Computed values

Th2IrAs2 in P63/mmc
functional: r2SCAN
formation energy: -1.4 eV per atom

Cs3LiBr4 in Pnma, #62
functional: r2SCAN+rVV10
formation energy: -2.0 eV per atom

YZrPt2 in Amm2
functional: r2SCAN
formation energy: -1.2 eV per atom

AgZn2 in Cm, #8
functional: r2SCAN
formation energy: 0.0 eV per atom

ScMnPdPt in Pmmm, #47
functional: r2SCAN
formation energy: -0.9 eV per atom

CaLaMg2 in Fm-3m, #225
functional: r2SCAN
formation energy: -0.1 eV per atom

CaPtAl4 in Pmma, #51
functional: r2SCAN
formation energy: -0.6 eV per atom

Ba2Sn in Fm-3m, #225
functional: r2SCAN
formation energy: -0.7 eV per atom

Nb5Ge3C in P6_3/mcm, #193
functional: r2SCAN
formation energy: -0.6 eV per atom

Mg4Ga5 in C2/m, #12
functional: r2SCAN
formation energy: -0.1 eV per atom

Ag2NiNpO6 in R-3, #148
functional: r2SCAN+U
formation energy: -1.4 eV per atom

Ba4AgSe3 in Pmmm, #47
functional: r2SCAN+rVV10
formation energy: -1.8 eV per atom

BaSr3Ca4 in Immm, #71
functional: r2SCAN
formation energy: 0.1 eV per atom

VFe2Pd in P4/mmm, #123
functional: r2SCAN
formation energy: -0.1 eV per atom

C9H9Cl2NO in P-1
functional: r2SCAN+rVV10
formation energy: -0.1 eV per atom

Na2BaOsO5 in Immm
functional: r2SCAN
formation energy: -1.9 eV per atom